Calculations on wurtzite GaN with Mg on 4.17% of the cation sites and Ta on 2.08% of the cation sites (stress-free, one quasi-random Ga45Mg2TaN48 cell, lowest unconstrained path found for polarization reversal in 48 formula units) with r²SCAN (remark: not checked against measurements) yield a polarization reversal barrier of 108.4 meV per formula unit.
With r²SCAN+rVV10, we obtain for polar orthorhombic (Pca21) Hf0.5Zr0.5O2 with Sc on 6.25% of the cation sites and W on 3.12% of the cation sites (stress-free, one quasi-random Zr15Hf14Sc2WO64 cell, uniform polarization reversal with oxygen crossing the cation planes, through Pbcm) (remark: not checked against measurements) a polarization reversal barrier of 148.0 meV per formula unit, an E_reversed − E_initial (dopants fixed in place) of 2.3 meV per formula unit and a spontaneous polarisation along c, taken as half the switched charge of 67.9 μC/cm².
With HSE06 on r²SCAN+rVV10 geometries, we obtain for GaN (wurtzite), Ca content 8.33% and Si content 8.33% of cation sites ((0001) film at 0% biaxial strain, one quasi-random Ga40Ca4Si4N48 cell, lowest unconstrained path found for polarization reversal in 48 formula units) (remark: not checked against measurements) a polarization reversal barrier of 93.5 meV per formula unit.
With r²SCAN, we obtain for polar orthorhombic (Pca21) Hf0.5Zr0.5O2 with Sr on 6.25% of the cation sites and compensating vacancies on 3.12% of the O sites ((001) film at -2% biaxial strain, one quasi-random Hf15Zr15Sr2O62 cell, uniform polarization reversal with the polar and spacer layers swapping roles) (remark: not checked against measurements) a polarization reversal barrier of 69.8 meV per formula unit, an E_reversed − E_initial (dopants fixed in place) of 66.4 meV per formula unit and a spontaneous polarisation along c, taken as half the switched charge of 49.8 μC/cm².
With r²SCAN, we obtain for GaN (wurtzite), Mg content 16.7% and Ta content 8.33% of cation sites (stress-free, one quasi-random Ga36Mg8Ta4N48 cell, lowest unconstrained path found for polarization reversal in 48 formula units) (remark: not checked against measurements) a polarization reversal barrier of 100.1 meV per formula unit.
Calculations on GaN (wurtzite), Mg content 16.7% and Ti content 16.7% of cation sites ((0001) film at +2% biaxial strain, one quasi-random Ga32Mg8Ti8N48 cell, lowest unconstrained path found for polarization reversal in 48 formula units) with HSE06 on r²SCAN+rVV10 geometries (remark: not checked against measurements) yield a polarization reversal barrier of 70.6 meV per formula unit.
With LDA, we obtain for polar orthorhombic (Pca21) ZrO2 with N on 3.12% of the anion sites and compensating vacancies on 1.56% of the O sites ((001) film at 0% biaxial strain, Zr32O61N2 cell, uniform polarization reversal through the tetragonal structure) (remark: not checked against measurements) a polarization reversal barrier of 31.0 meV per formula unit, an E_reversed − E_initial (dopants fixed in place) of 12.2 meV per formula unit and a spontaneous polarisation along c, taken as half the switched charge of 51.4 μC/cm².
With LDA, we obtain for HfO2 (polar orthorhombic Pca2₁) doped with Al on 12.5% of the cation sublattice and charge-balanced by vacancies on 3.12% of O sites ((111) film at 0% biaxial strain, one quasi-random Hf28Al4O62 cell, uniform polarization reversal with oxygen crossing the cation planes, through Pbcm) (remark: not checked against measurements; a more distorted form of the stress-free polar phase is lower) a polarization reversal barrier of 164.8 meV per formula unit, an E_reversed − E_initial (dopants fixed in place) of 14.8 meV per formula unit and a spontaneous polarisation along c, taken as half the switched charge of 82.0 μC/cm².